First-principles data

HSE06 hybrid DFT gives PdAg3 (P63/mmc) a computed E_gap of 0.00 eV. WC gives Au substituting for Pt in PtCoO2 (R-3m) (1 in 7) (remark: doubtful: the average over energy may be far from the value at the Fermi level itself, and can even change the other way) a D(E) averaged from about 0.4 eV below to about 0.4 eV above EF of 0.304 states/eV per atom. DFT (PBEsol) predicts that HgZn4S4Se (Imm2, no. 44) has a polycrystalline transverse sound velocity of 2.287 km/s and an elastic Debye temperature θD of 276.7 K. r2SCAN+SOC gives a neutral gold-site vacancy (site 2 of 5) in Au12CuIn3 (P4/mmm, no. 123) (pure-element reservoirs, 32-atom supercell) (remark: doubtful: it includes the strain energy of another functional's geometry) a formation energy E_f of 0.21 eV. r2SCAN meta-GGA predicts that Ni4Cu2Ag (Amm2, no. 38) has a D(E) averaged from about 0.4 eV below to about 0.4 eV above EF of 0.849 states/eV per atom, a spin polarization near the Fermi level of -65.19 %, a largest atomic spin magnetic moment of 0.720 Bohr magnetons and an E_mix (ref. Ni4Cu3 and Ni4Ag3, both I4/mmm) of 35.12 meV/atom. r2SCAN meta-GGA predicts that the antiperovskite Sr3GeO(100) surface (Pnma, no. 62) (t_film = 14.2 Å) has a surface energy σ of 0.64 J m-2. DFT (PBEsol) predicts that Nb6Ru7 (R-3m) has a D(E) averaged from about 0.4 eV below to about 0.4 eV above EF of 1.154 states/eV per atom, a GH of 89.74 GPa, an E_Hill of 241.5 GPa, a C11 of 401.3 GPa, a C12 of 207.6 GPa and a C13 of 179.9 GPa. HSE06 hybrid DFT gives the Ti2Rh(001) surface (I4/mmm, no. 139) (t_film = 4.8 Å) (remark: doubtful: it includes the strain energy of another functional's geometry) a surface energy σ of 2.99 J m-2. HSE06 hybrid DFT predicts that aluminum substituting for germanium (5-fold site) in LaNiGe3 (I4mm, no. 107) (on 1 of 15 sublattice sites) has a substitution energy E_sub of -0.06 eV. DFT-LDA predicts that bismuth substituting for calcium in hydrophilite (CaCl2) (on 1 of 8 sublattice sites) has a total magnetization of the cell of 1 Bohr magnetons and a largest atomic spin magnetic moment of 0.875 Bohr magnetons. BEEF-vdW gives the Ra2AuO3(100) surface (Immm, no. 71) (t_film = 7.7 Å) a D(E) averaged from about 0.2 eV below to about 0.2 eV above EF of 0.221 states/eV per atom. HISS gives the Hf2MoPd(110) surface (P4/mmm, no. 123) (t_film = 9.3 Å) (remark: doubtful: it includes the strain energy of another functional's geometry) a surface energy σ of 2.29 J m-2. DFT (PBEsol) predicts that a neutral N vacancy (next to 4 Cr, 1 Ti and 1 Zr) in CrTiZrN3 (I4mm) (30-atom cell, from the pure elements) has a formation energy E_f of 2.05 eV. BEEF-vdW gives the TiVS3(100) surface (P2_1/m, no. 11) (t_film = 11.4 Å) a computed E_gap of 0.00 eV. PET-OMat-S (machine-learned potential) gives neutral antisite copper on the tungsten sublattice (14-fold site) in W2RuCuAl4 (Pmm2, no. 25) (pure-element reservoirs, 32-atom supercell) a formation energy E_f of -0.22 eV. HSE06 hybrid DFT predicts that palladium substituting for aluminum in chalcopyrite AgAlS2 (on 1 of 8 sublattice sites) (remark: doubtful: the run may have ended in a false, metastable or unconverged electronic or spin state) has a computed maximum bandgap in the neighbourhood of the Fermi energy of 1.735 eV, a computed energy gap between occupied and unoccupied states of 0.000 eV, a total magnetization of the cell of 1 Bohr magnetons and a largest atomic spin magnetic moment of 0.467 Bohr magnetons. Experiment gives undoped AgAlS2 (chalcopyrite, I-42d) a band gap of 3.13 eV.